* SrVAlS4 (P4/nbm): HISS net magnetic moment 0.3 μB/atom
* Ca3Sn2O7 (Cmc2_1, no. 36): r²SCAN formation energy -2.6 eV/atom
* In4Al3P3As4 (P1, no. 1), neutral P-site vacancy (site 3 of 3), 42-atom cell, μi = μi(pure element): r²SCAN (remark: doubtful) formation energy 3.0 eV
* LiSnBr3 (010) surface (P2_1/m, no. 11), t_film = 8.6 Å: optB88-vdW calculated smallest direct gap 3.189 eV
* Sr3Ca4Zn (110) surface (P4/mmm, no. 123), t_film = 13.7 Å: BEEF-vdW density of states within about 0.2 eV of the Fermi level 1.243 states/eV per atom
* Ti6CoCu5 (001) surface (C2/m, no. 12), t_film = 12.6 Å: PBEsol mean distance to the nearest neighbour 2.493 Å, distance between the film's outermost nuclei 10.53 Å, shortest distance between two atoms 2.364 Å
* Nb5Mo4Al (P4/mmm, no. 123): PBEsol formation energy -0.1 eV/atom
* NbPd2 (I4/mmm), (110) surface, 7.1 Å film: SCAN+rVV10 (remark: doubtful: it includes the strain energy of another functional's geometry) surface energy 2.1 J/m2
* Ti2TeSe6 (C2/m), sheet, 2 layers: MS-B86bl ionization energy 5.2 eV
* Pd8GaTe2 (001) surface (P-1, no. 2), t_film = 12.7 Å: rev-vdW-DF2 (remark: doubtful: the cells may differ in a second way, such as a distortion that only some of them made, so their differences needn't come from the stated change) work function 4.7 eV
* Co3Si (I4/mcm, no. 140): PBEsol lattice constant a 4.763 Å, lattice constant c 7.244 Å, density 8.279 g/cm³, mean distance to the nearest neighbour 2.294 Å, shortest distance between two atoms 2.265 Å
* La5As4Bi (R-3m, no. 166), neutral La-site vacancy (site 2 of 3), 40-atom cell, μi = μi(pure element): PBEsol formation energy 5.5 eV
* TiV5 (C2/m), (110) surface, 7.3 Å film: r²SCAN work function 3.8 eV
* MgPtAs (110) surface (F-43m, no. 216), t_film = 12.8 Å: LDA work function 4.2 eV
* InGaSe2 (P3m1, no. 156), Bi at the Se position (site 4 of 4), sublattice concentration 1/16: rev-vdW-DF2 (remark: doubtful: the moment doesn't fit the electron count, so bands are partly filled on this k-mesh) net spin moment of the cell 0.556 μB, largest spin moment on one atom 0.164 μB
* TiPd2Zn3 (P4mm), (110) surface, 9.0 Å film: BEEF-vdW calculated band gap 0.0 eV
* Ru2Rh3Pt4 (100) surface (C2/m, no. 12), t_film = 10.9 Å: optB88-vdW work function 5.4 eV
* Li2MnF5 (C2/c, no. 15), neutral F-site vacancy (next to 3 Li and 1 Mn), 32-atom cell, μi = μi(pure element): HSE06 (remark: doubtful: it includes the strain energy of another functional's geometry) formation energy 3.3 eV
* Ti3InS6 (R-3, no. 148): rev-vdW-DF2 density of states within about 0.2 eV of the Fermi level 0.425 states/eV per atom
* BaMg3La2 (P4/mmm, no. 123), neutral La-site vacancy, 24-atom cell, μi = μi(pure element): PBEsol formation energy 1.6 eV
* RuAsP (P2/m, no. 10), neutral Ru antisite on the As site, 24-atom cell, μi = μi(pure element): r²SCAN formation energy 3.7 eV
* AlZrTe (P4/nmm): r2SCAN+rVV10 density of states within about 0.4 eV of the Fermi level 0.646 states/eV per atom
* HfZrCTe (P6_3mc, no. 186), I at the Te position, sublattice concentration 1/8: r2SCAN+D3(BJ) (remark: doubtful) substitution energy 0.9 eV
* ScAg8Zn4 (C2/m), neutral Ag vacancy (12-fold site), 26-atom cell, from the pure elements: PBEsol formation energy 0.9 eV
* La2PoH4 (R-3m, no. 166), I at the Po position, sublattice concentration 1/4: BEEF-vdW calculated widest gap near the Fermi level 1.440 eV, calculated gap between filled and empty levels 0.000 eV
* Ca2Rh3Ni (R-3m, no. 166), Mn at the Ni position, sublattice concentration 1/4: MACE-MPA-0 (machine-learned potential) substitution energy 0.1 eV
* Sc4RhPt2Zn (R-3m), (10-10) surface, 6.6 Å film: r²SCAN mean distance to the nearest neighbour 2.669 Å, distance between the film's outermost nuclei 5.514 Å, shortest distance between two atoms 2.548 Å
* CdZn4Se2Te3 (R3m), (11-20) surface, 4.2 Å film: PBEsol calculated band gap 2.3 eV
* Pd7Au3 (110) surface (C2/m, no. 12), t_film = 7.6 Å: v2-sregTM work function 5.1 eV
* Hg3STe2 (Cmc21), (100) surface, 13.4 Å film: Stillinger-Weber (force field) surface energy 0.4 J/m2
* Y3In3Se5S (Cm, no. 8): PBEsol hole mass (harmonic mean over directions) 0.236 m_e, shear modulus (Hill average) 20.21 GPa, Young's modulus (Hill average) 51.95 GPa, highest zone-centre vibration of the computed cell 232.4 cm⁻¹, energy of mixing from YInSe2 and YInS2 in the R3m structure 0.177 meV/atom, Poisson's ratio (Hill average) 0.285
* TaN (P-62m), (10-10) surface, 7.5 Å film: PBEsol density of states within about 0.2 eV of the Fermi level 0.374 states/eV per atom